DFT results

formula & system & theory & remark & E$_m$ of the substitutional S–Ir vacancy pair along [$\bar{1}$01] [eV] & E$_m$ of the substitutional S–Ir vacancy pair along [1$\bar{2}$1] [eV] & migration energy of the S interstitial or interstitialcy along [$\bar{1}$01] [eV] & migration energy of the S interstitial or interstitialcy along [1$\bar{2}$1] [eV] \\
\hline
S diffusion along the coincidence interface of Ir(111) with O-terminated α-quartz SiO2(0001) & matched at 13:4 surface cells, rotated by 13.9°, SiO2 strained by -0.4% and -0.4% & DFT (PBEsol) & the same calculation in r2SCAN missed its lab check; an idealized interface & 2.75 & 2.75 & 1.35 & 1.35 \\